Simulation summary

bare Co(0001) as against amorphous SiO2 with 4.1 × 10¹⁴ OH/cm², initial uptake of tetrakis(dimethylamido)zirconium with no inhibitor, precursor at 10 Pa
functional: transition-state theory on r²SCAN+rVV10 (no better than guessing on published processes)
remark: this method missed its lab check on sticking probabilities; first steps on ideal surfaces, not a film's selectivity; one patch of a glass that a learned potential made; the slab has a lower form; this approach missed its lab check on selectivity; uptake on Co(0001) may be too high; uptake on SiO2 may be too high
orders of magnitude by which uptake on Co(0001) is faster than on SiO2 at 150 °C: 0.0
orders of magnitude by which uptake on Co(0001) is faster than on SiO2 at 250 °C: 0.0
orders of magnitude by which uptake on Co(0001) is faster than on SiO2 at 350 °C: 0.0